Computed values

indium(II) sulfide, sheet by PBE+D3(BJ) → formation enthalpy -0.5 eV atom⁻¹
Zn2GeSe2S2 (Fmm2), 1 + 1 superlattice by PET-MAD-S 1.6+D3(BJ) (machine-learned potential) → formation enthalpy -0.7 eV atom⁻¹
CoPtAl2 (P21) by LAK (remark: doubtful: it includes the strain energy of another functional's geometry) → formation enthalpy -0.7 eV atom⁻¹
ScInN2 (R-3m) by PET-OMat-S (machine-learned potential) → formation enthalpy -0.8 eV atom⁻¹
CdZnSeTe (Pmm2) by RPBE (remark: doubtful: it includes the strain energy of another functional's geometry) → formation enthalpy -0.5 eV atom⁻¹
HfTiCN (P3m1), 1 + 1 superlattice by RPBE (remark: doubtful: it includes the strain energy of another functional's geometry) → formation enthalpy -1.0 eV atom⁻¹
NiPd (P4/mmm), 3 + 3 superlattice by MACE-MPA-0 (machine-learned potential) → formation enthalpy 0.0 eV atom⁻¹
SrSeS (Cmme), 2 + 2 superlattice by optB88-vdW (remark: doubtful: it includes the strain energy of another functional's geometry) → formation enthalpy -1.4 eV atom⁻¹